DFT results

Crystal; Case; Method; Remark; Result
the gas-phase dissociative electron attachment e⁻ + Zr(OEt)2 → Zr(OEt) + OEt⁻; -; B2GP-PLYP-D3(BJ)//ωB97X-D3(BJ); "not checked against measurements; a ground state's spin is unsure; spin-contaminated"; thermochemical threshold energy at 0 K 3.35 eV
amorphous InGaZnO4 (cooled at 270 K/ps); -; r²SCAN; a learned potential made the glass; "share of Ga atoms with coordination number 4 71 %; share of Ga atoms with coordination number 5 27 %; share of Ga atoms with coordination number 6 2 %"
the reaction Co(acac)3* → Co(CH3C(O)CHC(CH2)O)(acac)2* + H* on Al/Co-terminated CoAl(110); acac: acetylacetonate; harmonic transition-state theory on r²SCAN+rVV10//rev-vdW-DF2; "the same calculation in rev-vdW-DF2 missed its lab check on barriers; the slab's lower magnetic state isn't used"; "log10 of the forward rate constant in s⁻¹ (200 °C) 11.6; log10 of the forward rate constant in s⁻¹ (300 °C) 11.8; log10 of the forward rate constant in s⁻¹ (400 °C) 11.9; log10 of the reaction probability per collision from the gas (300 °C) 0.0"
SiClCH2CHCH2 adsorbed on Si-terminated NiSi2(111); -; RPBE//rev-vdW-DF2; the same calculation in rev-vdW-DF2 missed its lab check; formation energy (against CH4(g), SiH4(g), HCl(g) and H2(g)) 2.36 eV